{"formula": "Au Σ3 (111)[11̄0] symmetric tilt grain boundary (fcc)", "case": "pulled along its normal at 0 K with the lateral lattice held, 12-site bicrystal 2.9 Å across at its narrowest with boundaries 14 Å apart, 450 eV cutoff, strain counted from the clean bicrystal's length", "xc": "DFT-r2SCAN", "distance between the Au–Au neighbours stretched most by the load at 0% strain [Å]": 2.92, "largest void radius at 0% strain (measured to the nearest nucleus) [Å]": 2.0}